crystal & symmetry & functional & density of states within about 0.2 eV of the Fermi energy [states/eV per atom] \\
\hline
Mo1 Ru2 Ti3 & P4/mmm, no. 123 & DFT-LDA & 0.685 \\